compound & theory & remark & activation barrier from reactants adsorbed at infinite separation [eV] \\
\hline
elementary step CH3OH* + O* → CH3O* + OH* on Mo(111) & r2SCAN+rVV10//rev-vdW-DF2 & the same calculation in rev-vdW-DF2 missed its lab check; a lower minimum lies just before the saddle; the top lies below the separated reactants or products & -0.26 \\
surface reaction Zn(C2H5)(ads) + RuOF4(ads) → Zn(C2H5)F(ads) + RuOF3(ads) on Ru(0001) & RPBE//rev-vdW-DF2 & a lower minimum lies just before the saddle & 0.10 \\
the reaction Ir(C2H5)Cl2* + H* → IrCl2* + C2H6* on Ir(111) & RPBE//rev-vdW-DF2 & - & 0.57 \\